HSE06 ΔSCF on r²SCAN+rVV10 geometries gives a surface Hf atom (bonded to 6 O; 1.2 Å below the surface's top heavy atom; one of 4 alike) of hydroxylated monoclinic HfO2(001), with 7.6 bridging OH per nm² (remark: its lab check passed, but had no case like this; less sure for a transition metal in a compound) a Hf 4f7/2 core-level shift with respect to the substrate line of -0.01 eV.